Calculated properties

According to PBEsol on r²SCAN+rVV10 geometries, a free-standing (100) film of 6 cation layers cut from antipolar orthorhombic (Pbca) ZrO2 (indexed on a 10.1 × 5.3 × 5.1 Å cell, with 2 H2O taken up on each face per 27 Å² cell) (remark: not checked against measurements; sensitive to the arrangement of H) has a magnitude of the difference between its faces' vacuum levels of 0.00 eV.

According to r²SCAN+rVV10, a vacuum-separated Hf₀.₅Zr₀.₅O₂ (112) slab containing 8 cation planes and constructed from the tetragonal structure (space group P42/nmc) (indexed on a 3.6 × 3.6 × 5.2 Å cell, Hf and Zr in alternate planes, with 3 × (O replaced by NH) on each face per 37 Å² cell) (remark: not checked against measurements; sensitive to the arrangement of H) has a magnitude of the difference between its faces' vacuum levels of 0.00 eV.

According to r²SCAN on r²SCAN+rVV10 geometries, a free-standing (111) film of 5 cation layers cut from monoclinic (P21/c) HfO2 (with 3 NH3 taken up on each face per 49 Å² cell) (remark: not checked against measurements; sensitive to the arrangement of H) has a magnitude of the difference between its faces' vacuum levels of 0.01 eV.

According to LDA on r²SCAN+rVV10 geometries, an isolated ZnO(112̄0) slab of 10 cation planes built from the P6_3mc wurtzite phase (with 1 H2O taken up on each face per 29 Å² cell) (remark: not checked against measurements; sensitive to the arrangement of H) has a magnitude of the difference between its faces' vacuum levels of 0.00 eV.

According to r²SCAN+rVV10, C2/m β-Ga₂O₃ as a free-standing (001) film of 6 cation layers (indexed on a 12.2 × 3.0 × 5.8 Å cell, 2×1 cell, with 5 H2O taken up on each face per 37 Å² cell) (remark: not checked against measurements; some molecules are loosely bound and turn easily; sensitive to the arrangement of H) has a magnitude of the difference between its faces' vacuum levels of 0.00 eV and a change in ionisation energy from the bare film (from the bulk band edge, mean of both faces) of -1.44 eV.

At the r²SCAN+rVV10 level, a free-standing (001) film of 10 cation layers cut from rutile (P42/mnm) TiO2 (2×2 cell, with 4 × (O replaced by NH) on each face per 84 Å² cell) (remark: not checked against measurements; sensitive to the arrangement of H) shows a magnitude of the difference between its faces' vacuum levels of 0.02 eV and a change in ionisation energy from the bare film (from the bulk band edge, mean of both faces) of -0.33 eV.

According to PBEsol on r²SCAN+rVV10 geometries, a free-standing (100) film of 6 cation layers cut from body-centred tetragonal (P42/mnm) GaN (indexed on a 5.5 × 5.5 × 3.2 Å cell, 2×1 cell, with 2 H2O taken up on each face per 35 Å² cell) (remark: not checked against measurements; sensitive to the arrangement of H) has a magnitude of the difference between its faces' vacuum levels of 0.01 eV.